DFT results

Task: estimate the PBEsol+DMFT result for CdMnCr4Se8 (F-43m) (on the lattice of MgMnCr4Se8).
Answer: calculated band-gap energy 1.0 eV

Q: What does SCAN give for MnV$_3$Hf$_2$ (R$\bar{3}$m, #166)?
A: The density of states within about 0.2 eV of the Fermi energy is 1.114 states/eV per atom.

Q: What does r2SCAN+rVV10 give for AlCuPdIr (F$\bar{4}$3m, #216)?
A: The calculated band-gap energy is 0.0 eV.

Task: estimate the r²SCAN result for Na$_3$Fr$_2$I$_5$ (C2/m, #12).
Answer: E$_{form}$ -1.7 eV atom⁻¹

Task: estimate the GGA-PBEsol result for B$_3$PAsSb (P3m1, #156).
Answer: volume 14 Å³ per atom

Task: estimate the PET-MAD-S 1.6 (machine-learned potential) result for Pt$_2$SrBaGe$_6$ (Amm2, #38) (uniaxially strained by -0.5% along [001]).
Answer: volume 21 Å³ per atom

Q: What does r²SCAN give for NiRu$_2$ (C2/c, #15)?
A: The density of states within about 0.2 eV of the Fermi energy is 1.003 states/eV per atom and the orientation-averaged ρλ product is 9.764 10⁻¹⁶ Ω m².

Task: estimate the GGA-PBEsol result for Co$_6$WTa (P4/mmm, #123) (remark: without LO-TO splitting).
Answer: ω$_{max}$(Γ) 283 cm^-1

Task: estimate the GGA-PBEsol result for Cu3AgCl4 (I-42m) (-1.6% biaxial strain in the (001) plane).
Answer: lowest zone-center optical phonon frequency (negative if imaginary) 13.51 cm^-1

Q: What does HSE give for Bi$_3$Ga$_3$TeSe$_5$ (Cm, #8) (remark: doubtful: it includes the strain energy of another functional's geometry)?
A: The excess enthalpy over a mechanical mixture of R$\bar{3}$m GaBiTe$_2$ and R$\bar{3}$m GaBiSe$_2$ is -8.348 meV atom⁻¹.

Task: estimate the r²SCAN result for PbZnCa (P6$_3$mc, #186) (pressurized to 0.5 GPa) (remark: without LO-TO splitting).
Answer: ω$_{max}$(Γ) 213 cm^-1

Task: estimate the PBE0 result for CuMoFr$_2$I$_6$ (Fm$\bar{3}$m, #225) (remark: not the ground state).
Answer: largest atomic spin magnetic moment 2.611 Bohr magnetons

Q: What does r2SCAN+rVV10 give for HfSeH2 (R-3m) (-3% biaxial strain in the (0001) plane)?
A: The energy relative to the unstrained structure is 20.19 meV atom⁻¹ and the mean in-plane normal stress in the tension-positive convention is -8.840 GPa.

Task: estimate the GGA-PBEsol result for ScInO$_3$ (R32, #155).
Answer: elastic stiffness coefficient c$_{13}$ 120.4 GPa, elastic stiffness coefficient c$_{33}$ 234.7 GPa, elastic stiffness coefficient c$_{44}$ 69.77 GPa, Poisson's ratio (Hill) 0.326, longitudinal sound velocity v$_l$ (polycrystalline) 6.903 km s⁻¹ and S-wave velocity of the polycrystalline material 3.510 km s⁻¹

Task: estimate the r²SCAN result for KCsSe (P4$_2$/mmc, #131).
Answer: conduction-band effective mass 0.35 m_e

Task: estimate the PET-OMat-S (machine-learned potential) result for GaIn$_2$PAs$_2$ (P3m1, #156).
Answer: B$_0$ 53 GPa

Q: What does r²SCAN give for Ti3Ag (Pm-3n) (-2% biaxial strain in the (001) plane)?
A: The density of states within about 0.2 eV of the Fermi energy is 1.091 states/eV per atom, the energy relative to the unstrained structure is 11.00 meV atom⁻¹ and the mean in-plane normal stress in the tension-positive convention is -5.455 GPa.

Task: estimate the r²SCAN result for galena (lead sulfide) (uniaxially strained by +0.5% along [110]).
Answer: lowest zone-center optical phonon frequency (negative if imaginary) 32.18 cm^-1

Task: estimate the WC result for LaMg$_3$ (Pm$\bar{3}$m, #221).
Answer: lowest zone-center optical phonon frequency (negative if imaginary) 147.7 cm^-1

Q: What does GGA-PBEsol give for IrRuLaP$_2$ (I$\bar{4}$m2, #119)?
A: The elastic stiffness coefficient c$_{33}$ is 132.9 GPa, the elastic stiffness coefficient c$_{44}$ is 23.78 GPa, the ħω_p (directional average) is 3.852 eV, the in-plane Drude plasma frequency is 3.632 eV, the free-carrier plasma energy in the c direction is 4.258 eV and the orientation-averaged ρλ product is 17.48 10⁻¹⁶ Ω m².

Task: estimate the HSE result for PtCo$_3$N (Pm$\bar{3}$m, #221).
Answer: magnetization M 1.2 μB/atom

Task: estimate the MACE-MPA-0 (machine-learned potential) result for PbMg$_6$O$_8$ (Fm$\bar{3}$m, #225) (remark: without LO-TO splitting).
Answer: ω$_{max}$(Γ) 565 cm^-1

Task: estimate the HSE result for LiRuO$_3$ (Pmmm, #47) (at the lattice parameters of RuAgO$_3$).
Answer: calculated band-gap energy 0.0 eV

Q: What does HSE give for ErRbTe$_2$ (R$\bar{3}$m, #166)?
A: The magnetization M is 0.8 μB/atom.